DFT results

According to PET-MAD-S 1.6 (machine-learned potential), the Al2AsSb (010) surface (Pmc2_1, no. 26) (7.2 Å film) has a surface energy per unit area of 0.60 J/m².
According to r²SCAN, the MgIrGe (001) surface (P4/nmm, no. 129) (12.3 Å film) has a surface energy per unit area of 0.87 J/m².
At the r²SCAN level, the (100) surface of RuCo2Ni2 (C2/m) (3.6 Å film) (remark: doubtful: it includes the strain energy of another functional's geometry) shows a surface energy per unit area of 2.51 J/m².
According to GGA-PBEsol, the RuIn3 (100) surface (Pnma, no. 62) (7.3 Å film) has a surface energy per unit area of 1.37 J/m².
According to HISS, the Co4Ni5 (001) surface (I4/mmm, no. 139) (6.9 Å film) (remark: doubtful: it includes the strain energy of another functional's geometry) has a surface energy per unit area of 0.83 J/m².
According to GGA-PBEsol, the Rb2LiRhH6 (11-20) surface (P-3m1, no. 164) (11.8 Å film) has a surface energy per unit area of 0.32 J/m².
At the r²SCAN level, the CeRu4Sn6 (001) surface (I-42m, no. 121) (4.9 Å film) shows a surface energy per unit area of 1.49 J/m².
According to DFT-LDA, the Cs2Te3 (100) surface (Immm, no. 71) (6.6 Å film) (remark: doubtful: it includes the strain energy of another functional's geometry) has a surface energy per unit area of 0.49 J/m².
According to GGA-PBEsol, the TaSn2 (100) surface (Fddd, no. 70) (7.0 Å film) has a surface energy per unit area of 1.56 J/m².
According to HISS+SOC, the Bi2SeO6 (110) surface (Ccce, no. 68) (8.0 Å film) (remark: doubtful: it includes the strain energy of another functional's geometry) has a surface energy per unit area of 0.11 J/m².
At the SevenNet-0 (machine-learned potential) level, the (110) surface of MgYHgTl (F-43m) (10.2 Å film) shows a surface energy per unit area of 0.51 J/m².
At the EAM (force field) level, the Co2Ag2Cu (11-20) surface (R3m, no. 160) (4.0 Å film) shows a surface energy per unit area of 1.47 J/m².
At the BEEF-vdW level, the Y2ZnSn (010) surface (P2_1/m, no. 11) (6.3 Å film) (remark: doubtful: it includes the strain energy of another functional's geometry) shows a surface energy per unit area of 1.05 J/m².
According to HSE, the (10-11) surface of Au2Ni3Sn2 (R-3m) (11.0 Å film) (remark: doubtful: it includes the strain energy of another functional's geometry) has a surface energy per unit area of 1.35 J/m².
According to HSE, the Cs3AgF4 (100) surface (Immm, no. 71) (8.1 Å film) has a surface energy per unit area of 0.19 J/m².
At the SevenNet-0 (machine-learned potential) level, the Pd3AuZn (001) surface (C2/c, no. 15) (4.5 Å film) shows a surface energy per unit area of 1.10 J/m².
At the GGA-PBEsol level, the (101) surface of ScV2Ga4 (I4/mmm) (12.0 Å film) shows a surface energy per unit area of 1.77 J/m².
According to HSE, the Nb3Ru4Al (110) surface (P4/mmm, no. 123) (4.3 Å film) (remark: doubtful: it includes the strain energy of another functional's geometry) has a surface energy per unit area of 2.34 J/m².
At the PET-OMat-S (machine-learned potential) level, the V3Mo2Ru (110) surface (P4/mmm, no. 123) (8.5 Å film) shows a surface energy per unit area of 2.68 J/m².
According to r²SCAN, the (0001) surface of CdSb2 (P-3m1) (21.9 Å film) has a surface energy per unit area of 0.82 J/m².
According to r2SCAN+SOC, the InSn (001) surface (Pmmn, no. 59) (20.1 Å film) has a surface energy per unit area of 0.35 J/m².
According to GGA-PBEsol, the MgHf2Zr (110) surface (P4mm, no. 99) (6.6 Å film) has a surface energy per unit area of 1.69 J/m².
At the SG4 level, the RuNbO4 (100) surface (P-42_1m, no. 113) (4.8 Å film) shows a surface energy per unit area of 1.41 J/m².
According to HSEsol, the AgAl (100) surface (C2/m, no. 12) (4.1 Å film) (remark: doubtful: it includes the strain energy of another functional's geometry) has a surface energy per unit area of 1.21 J/m².
At the GGA-PBEsol level, the (110) surface of MgHf4N5 (I4/m) (10.0 Å film) shows a surface energy per unit area of 2.62 J/m².
At the MACE-MPA-0 (machine-learned potential) level, the (001) surface of CrCu8 (I4/mmm) (7.3 Å film) shows a surface energy per unit area of 1.43 J/m².
According to PET-OMat-S (machine-learned potential), the Sc2Cr2CSi2 (100) surface (C2/m, no. 12) (12.7 Å film) has a surface energy per unit area of 2.32 J/m².
At the HISS level, the CdZn3Se2Te2 (010) surface (Cm, no. 8) (8.4 Å film) (remark: doubtful: it includes the strain energy of another functional's geometry) shows a surface energy per unit area of 0.27 J/m².
According to r²SCAN, the (110) surface of ZrPd2In (Fm-3m) (6.9 Å film) has a surface energy per unit area of 1.42 J/m².
At the MACE-MPA-0 (machine-learned potential) level, the BaTiO3 (001) surface (C2/c, no. 15) (8.9 Å film) shows a surface energy per unit area of 0.60 J/m².
At the GGA-PBEsol level, the Zr2V3Pt (10-10) surface (P6_3/mmc, no. 194) (4.4 Å film) shows a surface energy per unit area of 2.46 J/m².
At the GGA-PBEsol level, the (11-20) surface of Ca3STe2 (P-3m1) (8.6 Å film) shows a surface energy per unit area of 0.68 J/m².